DFT results

ωB97M-V//ωB97X-D3(BJ) gives gaseous GaClBr (name: bromochlorogallium) an energy change of the cation on relaxation from the neutral geometry of -1.16 eV and an anion relaxation energy (E_relaxed − E_neutral geometry) of -0.66 eV.
HISS predicts that an N vacancy near the interface of Si3N4 on the polar faces of Al0.25Ga0.75N (5.3 Å into the amorphous Si3N4 from interface 2, the N face, (000-1), of Al0.25Ga0.75N against Si3N4, at a site bonded to 3 Si) (remark: one site in one model; a metastable level in HSE06; includes a wider rearrangement of the stack; the same calculation in HSE06 missed its lab check) has a +2/+1 CTL relative to the Al0.25Ga0.75N VBM of 2.30 eV.
HSE06 gives interstitial H near the SiO2/GaN interfaces on both polar faces (3.6 Å into the amorphous SiO2 from interface 2, the N face, (000-1), of GaN against SiO2, bonded to 1 O at charge +1, bonded to 1 Ga at charge -1) (remark: one site in one model) a net spin moment, q = +1 of 0.00 μB, a H–O bond length, the shortest bond of the H atom, in charge state +1 of 0.981 Å and an IAO partial charge on H (charge state +1) of 0.41 e.
r²SCAN predicts that an O atom (bonded to 1 In, 1 Ga and 1 Zn at 1.86 to 2.16 Å) in In-Ga-Zn oxide (amorphous, 1:3:2 metal atomic ratio) (defect-free, quenched sample 3) (remark: such values missed their lab check; a learned potential made the glass) has a NQCC C_Q for ¹⁷O of 5.26 MHz and a quadrupole asymmetry parameter η of 0.24.